{"formula": "Cl₆CsKSn₂", "sg": "P4/mmm, #123", "xc": "SevenNet-l3i5 (machine-learned potential)", "volume [Å³/atom]": 35.1}